Calculated properties

r²SCAN run on symmetric Σ17 (530) tilt boundary about [001] in diamond-structured Ge (remark: not checked against measurements) finished: work of decohesion to relaxed, pristine free surfaces = 1.80 J m⁻², W_sep (perfect crystal, cleaved on the boundary planes) = 2.35 J m⁻²